{"compound": "amorphous InGaZnO₄", "system": "In atom (bonded to 5 O and 1 H; to 6 O without the defect; 1.91 Å from the defect) at an O vacancy holding one H (charge -1; as H on metal; the missing O was bonded to 1 In, 1 Ga and 1 Zn; nearest metals Zn at 2.0 Å, In at 2.1 Å, Ga at 2.2 Å, Ga at 2.6 Å and Ga at 2.9 Å)", "method": "DFT (r2SCAN)", "remark": "such values missed their lab check, which had only other elements; a learned potential made the glass; it may ionize in a larger cell; metals trap two of the electrons, and in HSE06 such forms are almost never as stable as charge +1", "¹¹⁵In C_Q [MHz]": 272, "EFG tensor asymmetry": 0.28}